Calculated properties

Calculations on the initial uptake of (2,4-dimethylpentadienyl)(ethylcyclopentadienyl)ruthenium with no inhibitor on bare C54-TiSi2(001) versus amorphous SiO2 with 4.1 OH per nm² (precursor at 10 Pa) with transition-state theory on rev-vdW-DF2//r2SCAN+rVV10 (no better than guessing on published processes) (remark: this method missed its lab check on sticking probabilities; first steps on ideal surfaces, not a film's selectivity; one patch of a glass that a learned potential made; the limits are for a further step that takes 1 s or no time; the slab has a lower form; this approach missed its lab check on selectivity; uptake on SiO2 is rough; uptake on TiSi2(001) may be too high) yield a lower-bound log₁₀ uptake-rate ratio, TiSi2(001)/SiO2, at 150 °C of 0.1 and an upper limit of lg(R_TiSi2(001)/R_SiO2) at T = 150 °C of 9.6.